First-principles data

Formula, Theory, Result
gas-phase reaction between IrCl(CO)3 and SiF2 yielding the insertion product Ir(SiClF2)(CO)3, ωB97X-D3(BJ), Hirshfeld charge on the Ir in the product -0.09 e; Hirshfeld charge on the Si in the product 0.34 e
bimolecular oxidative-addition reaction between IrH(CO)3(g) and CH3OH(g) producing IrH2(CH3O)(CO)3(g), ωB97X-D3(BJ), Hirshfeld charge on the Ir in the product 0.12 e